We ran HISS on the ordered Mg2Si0.25Sn0.75(111) surface [Pm-3m, #221] (3.8 Å thick film) and found that its calculated minimum direct band gap is 1.012 eV.